r2SCAN+D3(BJ) predicts that Ti substituting for Zr in 1T-ZrTe2 [P-3m1] (25% Ti) has a near-Fermi-level density of states (DOS, window half-width ≈ 0.4 eV) of 0.312 states/eV per atom.
BEEF-vdW predicts that PuReB₂ [Pnma] has a near-Fermi-level density of states (DOS, window half-width ≈ 0.4 eV) of 1.369 states/eV per atom and a highest spin moment of any atom of 4.573 Bohr magnetons.
r2SCAN+SOC predicts that Y2RuIr3Si4 [C222] has a near-Fermi-level density of states (DOS, window half-width ≈ 0.4 eV) of 0.447 states/eV per atom.
AM05 predicts that Sr substituting for Ba (12-fold site) in Ba4Sc3O10 [I4/mmm] (1 in 8) has a near-Fermi-level density of states (DOS, window half-width ≈ 0.4 eV) of 0.958 states/eV per atom.
r2SCAN gives the point defect N_{C}× in Hf₂Zr₂CN₃ [R3̄m] (32-atom cell) a near-Fermi-level density of states (DOS, window half-width ≈ 0.4 eV) of 0.284 states/eV per atom.
HSE06 gives a neutral Y vacancy (site 1 of 2) in Y8Si5As [I-4] (28-atom cell) a near-Fermi-level density of states (DOS, window half-width ≈ 0.4 eV) of 0.242 states/eV per atom.
r2SCAN+rVV10 gives the point defect Zn_{Pt} (next to 4 Pt and 8 Ti) in Ti₅Pt₃ [Cmmm] (1 in 12) a near-Fermi-level density of states (DOS, window half-width ≈ 0.4 eV) of 1.103 states/eV per atom.
HSE06 gives the point defect W_{Nb} (site 2 of 2) in Hf₂Nb₃C₅ [C2/m] (1 in 9) a near-Fermi-level density of states (DOS, window half-width ≈ 0.4 eV) of 0.231 states/eV per atom.
vdW-DF-cx predicts that NbIr₂Rh [P4/mmm] has a near-Fermi-level density of states (DOS, window half-width ≈ 0.4 eV) of 0.485 states/eV per atom.
r2SCAN+D3(BJ) predicts that the point defect Si_{V} (12-fold site) in V₅Se₄ [I4/m] (10% Si) has a near-Fermi-level density of states (DOS, window half-width ≈ 0.4 eV) of 0.576 states/eV per atom.
r2SCAN gives the point defect V_{Co}× in BaMg₂LaCo [P4/mmm] (30-atom cell) a near-Fermi-level density of states (DOS, window half-width ≈ 0.4 eV) of 0.690 states/eV per atom.
HSE06 gives BaGaAl [P3m1] a near-Fermi-level density of states (DOS, window half-width ≈ 0.4 eV) of 0.488 states/eV per atom.
AM05 gives a neutral Ca vacancy in CaLaCo4 [F-43m] (24-atom cell) a near-Fermi-level density of states (DOS, window half-width ≈ 0.4 eV) of 1.338 states/eV per atom, a spin polarization near EF of -66.48 %, a total spin magnetic moment of the cell of 18.22 Bohr magnetons and a highest spin moment of any atom of 1.521 Bohr magnetons.
HSE03 predicts that the point defect V_{W}× (next to 8 W) in Nb₃W₅ [Im3̄m] (32-atom cell) has a near-Fermi-level density of states (DOS, window half-width ≈ 0.4 eV) of 0.604 states/eV per atom.
PBEsol gives the point defect Zn_{Ge} in Sr₂NiGe [R3m] (1 in 7) a near-Fermi-level density of states (DOS, window half-width ≈ 0.4 eV) of 0.828 states/eV per atom.
HSE06 predicts that Pt substituting for Ni in HfNi2As2 [P-3m1] (1 in 12) has a near-Fermi-level density of states (DOS, window half-width ≈ 0.4 eV) of 0.374 states/eV per atom.
PBEsol predicts that the point defect Ru_{Fe} in Sr₃CaFe₄O₁₂ [P4/mmm] (1 in 8) (remark: doubtful) has a near-Fermi-level density of states (DOS, window half-width ≈ 0.4 eV) of 0.343 states/eV per atom, a spin polarization near EF of -7.71 %, a total spin magnetic moment of the cell of 21.87 Bohr magnetons and a highest spin moment of any atom of 2.824 Bohr magnetons.
PBEsol predicts that the point defect Ca_{Mo}× in CaMo₂Ge₂C [P4/mmm] (24-atom cell) has a near-Fermi-level density of states (DOS, window half-width ≈ 0.4 eV) of 0.469 states/eV per atom.
PBEsol predicts that the point defect Al_{Cu}× (next to 8 Al and 3 Cu) in Ni₂Cu₄Al₉ [P3̄m1] (45-atom cell) has a near-Fermi-level density of states (DOS, window half-width ≈ 0.4 eV) of 0.274 states/eV per atom.
r2SCAN+SOC gives the point defect Ti_{Sc} in ScSnTe [P4/nmm] (1 in 8) a near-Fermi-level density of states (DOS, window half-width ≈ 0.4 eV) of 0.427 states/eV per atom.
HISS gives Ca₃TaNb₃N₈ [R3̄m] a near-Fermi-level density of states (DOS, window half-width ≈ 0.4 eV) of 0.197 states/eV per atom.
optB86b-vdW gives the point defect Re_{In} in TiAl3-type Pd₃In [I4/mmm] (1 in 8) a near-Fermi-level density of states (DOS, window half-width ≈ 0.4 eV) of 0.614 states/eV per atom.
HSE06 gives W₆Mo₃Cr₃C₇N₅ [P1] a near-Fermi-level density of states (DOS, window half-width ≈ 0.4 eV) of 0.260 states/eV per atom.
rVV10 predicts that the point defect Bi_{S} (site 4 of 4) in WVS₂Se₂ [P1] (1 in 8) (remark: doubtful: the cells may differ in a second way, such as a distortion that only some of them made, so their differences needn't come from the stated change) has a near-Fermi-level density of states (DOS, window half-width ≈ 0.4 eV) of 0.597 states/eV per atom.
r2SCAN gives the point defect Pd_{Ru} in RuAl₅ [I4/mcm] (1 in 8) a near-Fermi-level density of states (DOS, window half-width ≈ 0.4 eV) of 0.383 states/eV per atom.
r2SCAN+SOC predicts that V₈GaC₄ [P1̄] has a near-Fermi-level density of states (DOS, window half-width ≈ 0.4 eV) of 0.644 states/eV per atom.
WC predicts that Pd₂AuZn₆ [P6̄2m] has a near-Fermi-level density of states (DOS, window half-width ≈ 0.4 eV) of 0.317 states/eV per atom.
PBEsol predicts that the point defect Ti_{Si}× in TiRh₂Si [I4/mmm] (32-atom cell) has a near-Fermi-level density of states (DOS, window half-width ≈ 0.4 eV) of 0.472 states/eV per atom.
HSE12 predicts that the point defect Ni_{Al}× (12-fold site) in Ti₆Ni₇Al₁₆ [Fm3̄m] (29-atom cell) has a near-Fermi-level density of states (DOS, window half-width ≈ 0.4 eV) of 0.238 states/eV per atom.
SG4 predicts that the point defect La_{Os}× in LaOs₂B₂ [Fddd] (30-atom cell) has a near-Fermi-level density of states (DOS, window half-width ≈ 0.4 eV) of 0.341 states/eV per atom.
PBEsol predicts that Mn substituting for Ti in Cr2TiTa2C5 [R3m] (1 in 4) (remark: not the ground state; doubtful: the cells may differ in a second way, such as a distortion that only some of them made, so their differences needn't come from the stated change) has a near-Fermi-level density of states (DOS, window half-width ≈ 0.4 eV) of 0.493 states/eV per atom, a spin polarization near EF of 19.30 % and a highest spin moment of any atom of 1.659 Bohr magnetons.
HISS gives the point defect Sc_{Hf} in HfPd₆Al [P4/mmm] (1 in 4) a near-Fermi-level density of states (DOS, window half-width ≈ 0.4 eV) of 0.284 states/eV per atom.